First-principles data

Within r²SCAN, In grain-boundary diffusion in the Σ = 11 (113)[11̄0] symmetric tilt GB of FCC Rh (remark: this method missed its lab check) is found to have a migration energy of the substitutional indium–rhodium vacancy complex along [11̄0] of 1.47 eV and a migration energy of the substitutional indium–rhodium vacancy complex along [332̄] of 2.19 eV.